Simulation summary

PBEsol at r²SCAN's lattice predicts that the tin–carbon complex (Sn_C–C_i) in cubic C (No. 227) (defect charge -2, Cs point symmetry) (remark: the defect has a further local mode, which wasn't calculated) has a ⟨d(C–C)⟩ over 2 C neighbors of the defect C of 1.352 Å.